Computed values

crystal	space group	system	theory	remark	result
monoclinic HfO2	-	complex formed by nitrogen incorporated on the oxygen sublattice and a missing oxygen atom (N_O–V_O), first O site 3-coordinate by Hf, mean 2.08 Å, second O site 3-coordinate by Hf, mean 2.08 Å, spin-only moments 1 μB (charge +2) and 0 μB (charge +1), charge +1 in a higher-lying local minimum	DFT (r2SCAN)	one charge is never the lowest (negative U); the host also self-traps holes; such energies were too low in their lab check	photon energy of vertical emission on hole capture at charge +1, if radiative 0.08 eV; optical ionization energy (vertical) for hole detrapping from charge +2 2.26 eV
4H-SiC	-	complex formed by nitrogen incorporated on the carbon sublattice and oxygen incorporated on the carbon sublattice (N_C–O_C), at two h-type C lattice sites, spin moment 1 μB in the +2 charge state and 0 μB in the +1 charge state, the +1 state being metastable rather than the lowest-energy form	hybrid DFT (HSE06)	the pair isn't bound at some charges; such energies were too low in their lab check	vertical luminescence energy for conduction-band electron capture, initial defect charge +2 0.75 eV; vertical photoionization energy for electron emission from charge state +1 2.46 eV; photon energy of vertical emission on hole capture at charge +1, if radiative 0.68 eV; optical ionization energy (vertical) for hole detrapping from charge +2 2.39 eV
sapphire (Al2O3)	-	complex formed by zinc incorporated on the aluminum sublattice and an interstitial hydrogen atom (Zn_Al–H_i), net spin moment: 1 μB for charge -1, 0 μB for charge -2	HISS	one charge is never the lowest (negative U); the pair isn't bound at some charges; such values missed their lab check	vertical luminescence energy for conduction-band electron capture, initial defect charge -1 1.24 eV; vertical photoionization energy for electron emission from charge state -2 5.76 eV; photon energy of vertical emission on hole capture at charge -2, if radiative 3.69 eV; optical ionization energy (vertical) for hole detrapping from charge -1 8.20 eV
β-Ga2O3	C2/m	Mo on Ga's site, on the Ga site with 6 O neighbours at a mean 2.00 Å, net spin 1 μB at charge +2 and 2 μB at charge +1	HISS	such values missed their lab check	vertical luminescence energy for conduction-band electron capture, initial defect charge +2 1.87 eV; vertical photoionization energy for electron emission from charge state +1 4.10 eV
InGaZnO4	P2/m	complex formed by the oxygen self-interstitial and the oxygen self-interstitial (O_i–O_i), ordered-cation model, N↑ − N↓ equivalent to 1 μB at q = +1 and 0 μB at q = 0	HISS	one charge is never the lowest (negative U); the pair isn't bound at some charges; such values missed their lab check	vertical luminescence energy for conduction-band electron capture, initial defect charge +1 0.85 eV; optical ionization energy (vertical) for hole detrapping from charge +1 3.20 eV
ZrSiO4	I41/amd	N on O's site, net spin 1 μB at charge +4 and 2 μB at charge +3	hybrid DFT (HSE06)	it has rearranged away from the named sites; the same atoms are lower as another defect; one charge is never the lowest (negative U); such energies were too low in their lab check	vertical luminescence energy for conduction-band electron capture, initial defect charge +4 3.03 eV; optical ionization energy (vertical) for hole detrapping from charge +4 3.43 eV
beta-Si3N4	P63/m	Ge on Si's site next to interstitial H, net spin 1 μB at charge -2 and 0 μB at charge -3, in a metastable form at charge -2	DD-r2SCAN	it has rearranged away from the named sites; one charge is never the lowest (negative U); the pair isn't bound at some charges; such values missed their lab check	vertical luminescence energy for conduction-band electron capture, initial defect charge -2 0.12 eV; vertical photoionization energy for electron emission from charge state -3 3.21 eV; photon energy of vertical emission on hole capture at charge -3, if radiative 3.74 eV; optical ionization energy (vertical) for hole detrapping from charge -2 6.84 eV
rutile TiO2	P4_2/mnm	technetium incorporated on the titanium sublattice (Tc_Ti), net spin moment: 3 μB for charge 0, 2 μB for charge -1	DFT (r2SCAN)	one charge would lose its carrier to a band; depends on the cell's size; the host also self-traps holes; such energies were too low in their lab check	photon energy of vertical emission on hole capture at charge -1, if radiative 1.49 eV
C	Fd-3m	complex formed by substitutional tin and an interstitial hydrogen atom (Sn_C–H_i), net spin moment: 0 μB for charge +1, 1 μB for charge 0	hybrid DFT (HSE06)	the pair isn't bound at some charges; such energies were too low in their lab check	vertical luminescence energy for conduction-band electron capture, initial defect charge +1 1.79 eV; vertical photoionization energy for electron emission from charge state 0 4.16 eV; photon energy of vertical emission on hole capture at charge 0, if radiative 1.14 eV; optical ionization energy (vertical) for hole detrapping from charge +1 3.50 eV
α-quartz SiO2	P3_221	complex formed by sulfur incorporated on the oxygen sublattice and tin incorporated on the silicon sublattice (S_O–Sn_Si), N↑ − N↓ equivalent to 1 μB at q = +3 and 0 μB at q = +2, higher-lying local minimum at q = +2	DD-r2SCAN	it has rearranged away from the named sites; one charge is never the lowest (negative U); an unsure charge correction; such values missed their lab check	vertical luminescence energy for conduction-band electron capture, initial defect charge +3 5.70 eV; vertical photoionization energy for electron emission from charge state +2 8.96 eV; photon energy of vertical emission on hole capture at charge +2, if radiative 1.62 eV; optical ionization energy (vertical) for hole detrapping from charge +3 4.88 eV
wurtzite AlN	P6_3mc	tungsten incorporated on the aluminum sublattice (W_Al), net spin moment: 2 μB for charge +1, 3 μB for charge 0	HISS	the spin is unsure; such values missed their lab check	vertical luminescence energy for conduction-band electron capture, initial defect charge +1 1.23 eV; vertical photoionization energy for electron emission from charge state 0 3.31 eV; photon energy of vertical emission on hole capture at charge 0, if radiative 3.31 eV; optical ionization energy (vertical) for hole detrapping from charge +1 5.39 eV
HfSiO4	I4_1/amd	vanadium incorporated on the hafnium sublattice, net spin moment: 2 μB for charge -1, 3 μB for charge -2	hybrid DFT (HSE06)	such energies were too low in their lab check	vertical luminescence energy for conduction-band electron capture, initial defect charge -1 0.75 eV; vertical photoionization energy for electron emission from charge state -2 3.25 eV; photon energy of vertical emission on hole capture at charge -2, if radiative 3.99 eV; optical ionization energy (vertical) for hole detrapping from charge -1 6.49 eV
monoclinic ZrO2	P21/c	Ba on Zr's site, net spin 1 μB at charge -1 and 0 μB at charge -2	DD-r2SCAN	one charge is never the lowest (negative U); the host also self-traps holes; such values missed their lab check	photon energy of vertical emission on hole capture at charge -2, if radiative 0.57 eV; optical ionization energy (vertical) for hole detrapping from charge -1 3.54 eV
MgO	Fm-3m	interstitial hydrogen atom (H_i), net spin moment: 1 μB for charge 0, 0 μB for charge -1	DFT (r2SCAN)	one charge is never the lowest (negative U); such energies were too low in their lab check	vertical luminescence energy for conduction-band electron capture, initial defect charge 0 0.26 eV; vertical photoionization energy for electron emission from charge state -1 3.90 eV; photon energy of vertical emission on hole capture at charge -1, if radiative 1.79 eV; optical ionization energy (vertical) for hole detrapping from charge 0 5.43 eV
bixbyite Y2O3	-	zinc incorporated on the yttrium sublattice (Zn_Y), Y site type: 6 × O at mean 2.28 Å, spin polarization 3 μB at q = +2 and 2 μB at q = +1, metastable minimum used for q = +1	hybrid DFT (HSE06)	the same atoms are lower as another defect; the spin is unsure; such energies were too low in their lab check	vertical luminescence energy for conduction-band electron capture, initial defect charge +2 4.08 eV
Si-I	-	complex formed by substitutional gold and an interstitial lithium atom (Au_Si–Li_i), net spin moment: 2 μB for charge 0, 1 μB for charge -1	DD-r2SCAN	the spin is unsure; such values missed their lab check	vertical luminescence energy for conduction-band electron capture, initial defect charge 0 0.31 eV; vertical photoionization energy for electron emission from charge state -1 0.52 eV; photon energy of vertical emission on hole capture at charge -1, if radiative 0.63 eV; optical ionization energy (vertical) for hole detrapping from charge 0 0.84 eV
zinc-blende InP	F-43m	P on In's site, net spin 0 μB at charge +2 and 1 μB at charge +1	hybrid DFT (HSE06)	such energies were too low in their lab check	vertical luminescence energy for conduction-band electron capture, initial defect charge +2 0.09 eV; vertical photoionization energy for electron emission from charge state +1 0.90 eV; photon energy of vertical emission on hole capture at charge +1, if radiative 0.45 eV; optical ionization energy (vertical) for hole detrapping from charge +2 1.26 eV
ordered Hf0.5Zr0.5O2	Pc	rhodium incorporated on the hafnium sublattice (Rh_Hf), net spin moment: 2 μB for charge +1, 1 μB for charge 0	HISS	such values missed their lab check	vertical luminescence energy for conduction-band electron capture, initial defect charge +1 4.05 eV; vertical photoionization energy for electron emission from charge state 0 6.19 eV
A-La2O3	-	bismuth incorporated on the lanthanum sublattice (Bi_La), net spin moment: 1 μB for charge -1, 0 μB for charge -2	DD-r2SCAN	one charge is never the lowest (negative U); the same atoms are lower as another defect; such values missed their lab check	vertical luminescence energy for conduction-band electron capture, initial defect charge -1 0.56 eV; vertical photoionization energy for electron emission from charge state -2 2.99 eV
tetragonal SrTiO3	I4/mcm	technetium incorporated on the titanium sublattice (Tc_Ti), net spin moment: 0 μB for charge +3, 1 μB for charge +2	HISS	depends on the cell's size; may include a distortion of the host itself; such values missed their lab check	vertical luminescence energy for conduction-band electron capture, initial defect charge +3 1.86 eV; vertical photoionization energy for electron emission from charge state +2 3.85 eV; photon energy of vertical emission on hole capture at charge +2, if radiative 0.21 eV; optical ionization energy (vertical) for hole detrapping from charge +3 2.19 eV
hexagonal GaN	-	complex formed by a missing gallium atom and an interstitial fluorine atom (V_Ga–F_i), net spin moment: 1 μB for charge -1, 0 μB for charge -2	DFT (r2SCAN)	the spin is unsure; such energies were too low in their lab check	vertical luminescence energy for conduction-band electron capture, initial defect charge -1 0.36 eV; vertical photoionization energy for electron emission from charge state -2 1.21 eV; photon energy of vertical emission on hole capture at charge -2, if radiative 1.16 eV; optical ionization energy (vertical) for hole detrapping from charge -1 2.01 eV
wurtzite ZnO	P6_3mc	complex formed by a missing zinc atom and an interstitial hydrogen atom (V_Zn–H_i), net spin moment: 2 μB for charge +1, 1 μB for charge 0	hybrid DFT (HSE06)	such energies were too low in their lab check	vertical luminescence energy for conduction-band electron capture, initial defect charge +1 1.53 eV; optical ionization energy (vertical) for hole detrapping from charge +1 1.01 eV
sinoite (Si2N2O)	-	iron incorporated on the silicon sublattice (Fe_Si), net spin moment: 3 μB for charge +1, 4 μB for charge 0	DFT (r2SCAN)	the spin is unsure; such energies were too low in their lab check	vertical luminescence energy for conduction-band electron capture, initial defect charge +1 4.78 eV; optical ionization energy (vertical) for hole detrapping from charge +1 0.85 eV
rutile GeO2	P42/mnm	Zn on Ge's site, net spin 2 μB at charge 0 and 1 μB at charge -1, in a metastable form at charge 0	DD-r2SCAN	a lower electronic state was found; such values missed their lab check	vertical luminescence energy for conduction-band electron capture, initial defect charge 0 2.04 eV; optical ionization energy (vertical) for hole detrapping from charge 0 2.96 eV
bixbyite In2O3	-	complex formed by fluorine incorporated on the oxygen sublattice and a missing indium atom (F_O–V_In), In site in a shell of 6 O, mean radius 2.19 Å, charge states -1 and -2 with net moments of 1 μB and 0 μB respectively	hybrid DFT (HSE06)	one charge is never the lowest (negative U); the host also self-traps holes; such energies were too low in their lab check	photon energy of vertical emission on hole capture at charge -2, if radiative 0.67 eV
cubic CdTe	-	ruthenium incorporated on the cadmium sublattice (Ru_Cd), N↑ − N↓ equivalent to 1 μB at q = +1 and 2 μB at q = 0, higher-lying local minimum at q = 0	hybrid DFT (HSE06)	such energies were too low in their lab check	vertical luminescence energy for conduction-band electron capture, initial defect charge +1 0.65 eV; vertical photoionization energy for electron emission from charge state 0 1.22 eV; photon energy of vertical emission on hole capture at charge 0, if radiative 0.29 eV; optical ionization energy (vertical) for hole detrapping from charge +1 0.86 eV
cubic GaAs	-	complex formed by tellurium incorporated on the arsenic sublattice and a missing arsenic atom (Te_As–V_As), net spin moment: 0 μB for charge +2, 1 μB for charge +1	HISS	one charge is never the lowest (negative U); such values missed their lab check	vertical luminescence energy for conduction-band electron capture, initial defect charge +2 0.36 eV; vertical photoionization energy for electron emission from charge state +1 1.34 eV; photon energy of vertical emission on hole capture at charge +1, if radiative 0.38 eV; optical ionization energy (vertical) for hole detrapping from charge +2 1.36 eV
BN	F-43m	missing boron atom (V_B), net spin moment: 3 μB for charge 0, 2 μB for charge -1	DD-r2SCAN	such values missed their lab check	vertical luminescence energy for conduction-band electron capture, initial defect charge 0 3.45 eV; vertical photoionization energy for electron emission from charge state -1 4.57 eV; photon energy of vertical emission on hole capture at charge -1, if radiative 2.11 eV; optical ionization energy (vertical) for hole detrapping from charge 0 3.23 eV